DFT results

crystal & system & theory & remark & result \\
\hline
free-standing (001) slab of monoclinic (P21/c) ZrO$_2$ with 6 cation layers & surface loading of 4 H$_2$O for every 27 Å² of each face & r2SCAN+rVV10 & not checked against measurements & cation-plane spacing d(1–2), numbered from the outermost plane, mean of top and bottom 2.631 Å; cation-plane spacing d(2–3), numbered from the outermost plane, mean of top and bottom 2.611 Å; cation-plane spacing d(3–4), numbered from the outermost plane, mean of top and bottom 2.616 Å \\
a free-standing (001) film of 6 cation layers cut from anatase (I41/amd) TiO2 & 2×2 cell, with 6 H2O taken up on each face per 57 Å² cell & r2SCAN+rVV10 & not checked against measurements; some molecules are loosely bound and turn easily; sensitive to the arrangement of H & interlayer separation Δz between cation planes 1 and 2 (plane 1 on the higher-vacuum-level side) 2.383 Å; interlayer separation Δz between cation planes 2 and 3 (plane 1 on the higher-vacuum-level side) 2.377 Å; interlayer separation Δz between cation planes 3 and 4 (plane 1 on the higher-vacuum-level side) 2.383 Å; interlayer separation Δz between cation planes 4 and 5 (plane 1 on the higher-vacuum-level side) 2.375 Å; interlayer separation Δz between cation planes 5 and 6 (plane 1 on the higher-vacuum-level side) 2.370 Å \\
t-HfO$_2$ (100) slab in vacuum (P42/nmc, 5 cation layers) & orientation given in the axes of a 3.6 × 3.6 × 5.2 Å cell, both faces clean & r2SCAN+rVV10 & not checked against measurements & cation-plane spacing d(1–2), numbered from the outermost plane, mean of top and bottom 1.352 Å; cation-plane spacing d(2–3), numbered from the outermost plane, mean of top and bottom 1.990 Å \\
free-standing (001) slab of polar orthorhombic (Pca21) Hf$_{0.5}$Zr$_{0.5}$O$_2$ with 6 cation layers & [001] polar axis, Hf and Zr on alternating atomic planes, coverage per 26 Å² of 1 OH⁻ (positive face) and 1 H⁺ (negative face) & r2SCAN+rVV10 & not checked against measurements & interlayer spacing between cation layers 1 and 2 (numbered from the positively polarized surface) 2.429 Å; interlayer spacing between cation layers 2 and 3 (numbered from the positively polarized surface) 2.516 Å; interlayer spacing between cation layers 3 and 4 (numbered from the positively polarized surface) 2.517 Å; interlayer spacing between cation layers 4 and 5 (numbered from the positively polarized surface) 2.541 Å; interlayer spacing between cation layers 5 and 6 (numbered from the positively polarized surface) 2.498 Å \\
7-cation-layer α-Ga$_2$O$_3$(10$\bar{1}$0) slab (corundum, R$\bar{3}$c) in vacuum & orientation given in the axes of a 5.0 × 5.0 × 13.4 Å cell, both faces clean & r2SCAN+rVV10 & not checked against measurements & cation-plane spacing d(1–2), numbered from the outermost plane, mean of top and bottom 1.196 Å; cation-plane spacing d(2–3), numbered from the outermost plane, mean of top and bottom 1.606 Å; cation-plane spacing d(3–4), numbered from the outermost plane, mean of top and bottom 1.412 Å \\
a free-standing (100) film of 7 cation layers cut from rock salt (Fm-3m) MgO & 3×3 cell, bare & r2SCAN+rVV10 & not checked against measurements & cation-plane spacing d(1–2), numbered from the outermost plane, mean of top and bottom 2.072 Å; cation-plane spacing d(2–3), numbered from the outermost plane, mean of top and bottom 2.101 Å; cation-plane spacing d(3–4), numbered from the outermost plane, mean of top and bottom 2.095 Å \\
8-cation-layer α-Al$_2$O$_3$(01$\bar{1}$2) slab (corundum, R$\bar{3}$c) in vacuum & top and bottom surfaces each with 1 additional O bonded as peroxide per 24 Å² in-plane cell, indices in the 4.8 × 4.8 × 13.0 Å basis & r2SCAN+rVV10 & not checked against measurements & cation-plane spacing d(1–2), numbered from the outermost plane, mean of top and bottom 1.384 Å; cation-plane spacing d(2–3), numbered from the outermost plane, mean of top and bottom 2.077 Å; cation-plane spacing d(3–4), numbered from the outermost plane, mean of top and bottom 1.411 Å; cation-plane spacing d(4–5), numbered from the outermost plane, mean of top and bottom 2.058 Å \\
freestanding GaN thin film with (100) surfaces and 12 cation layers derived from the Fm-3m rocksalt structure & pristine surface & r2SCAN+rVV10 & not checked against measurements & cation-plane spacing d(1–2), numbered from the outermost plane, mean of top and bottom 2.054 Å; cation-plane spacing d(2–3), numbered from the outermost plane, mean of top and bottom 2.117 Å; cation-plane spacing d(3–4), numbered from the outermost plane, mean of top and bottom 2.105 Å; cation-plane spacing d(4–5), numbered from the outermost plane, mean of top and bottom 2.106 Å; cation-plane spacing d(5–6), numbered from the outermost plane, mean of top and bottom 2.107 Å; cation-plane spacing d(6–7), numbered from the outermost plane, mean of top and bottom 2.106 Å \\